Computed values

| Crystal | Space group | System | Functional | Remark | Substitutional energy [eV] |
|---|---|---|---|---|---|
| B8 AlAs | - | substitutional Cd on the Al site, 1-in-24 replacement | DFT-r2SCAN | - | 1.18 |
| stannite Cu2ZnGeSe4 | I-42m | Sn substituting for Cu, 1 in 8 | DFT (LDA) | doubtful: it includes the strain energy of another functional's geometry | 1.78 |
| Zr4CuAs | P4/mcc | substitutional Li on the Cu site, 1-in-4 replacement | DFT-PBEsol | - | 1.37 |
| 2H-WTe2 | P6_3/mmc | substitutional Na on the W site, 1-in-8 replacement | DFT-HSE06 | doubtful: it includes the strain energy of another functional's geometry | 2.43 |
| TaMn2Ga | Fm-3m | substitutional Nb on the Ta site, 1-in-8 replacement | DFT-PBEsol | - | 0.08 |
| NbSe2 | P-6m2 | Ir substituting for Nb (site 1 of 3), 1 in 12 | r2SCAN+D3(BJ) | - | 1.81 |
| Nb2O5 | P-1 | substitutional Co on the Nb site, 1-in-8 replacement | SOGGA | doubtful: it includes the strain energy of another functional's geometry | 8.93 |
| IrAg2CuAl4 | P3m1 | substitutional Ni on the Ir site, 1-in-4 replacement | rev-vdW-DF2 | doubtful: it includes the strain energy of another functional's geometry | 0.64 |
| BaPd4Bi2 | P4_2/mnm | substitutional Pb on the Bi site, 1-in-8 replacement | PET-OMat-S (machine-learned potential) | - | 0.20 |
| Ba3Pd7In2 | C2/m | substitutional Pb on the In site, 1-in-6 replacement | SCAN+rVV10 | doubtful: it includes the strain energy of another functional's geometry | 0.63 |
| Li4BaAs2 | R-3m | substitutional Te on the As site, 1-in-14 replacement | DFT-HSE06 | - | -0.17 |
| LaCo2SiP | I4mm | C substituting for P, 1 in 5 | DFT-PBEsol | - | 2.91 |
| BaSrSnO4 | Cmcm | Ag substituting for Sr, 1 in 6 | PET-OMat-S (machine-learned potential) | - | 6.10 |
| ZrGaSe | P4/nmm | substitutional S on the Se site, 1-in-8 replacement | DFT-r2SCAN | - | -0.43 |
| LiSb3O8 | P2_1/c | substitutional Pd on the Li site, 1-in-4 replacement | DFT-HSE06 | doubtful: it includes the strain energy of another functional's geometry | 5.01 |
| MgHfIr2 | P4/mmm | Zn substituting for Mg, 1 in 8 | DFT-HSE06 | doubtful: it includes the strain energy of another functional's geometry | 0.42 |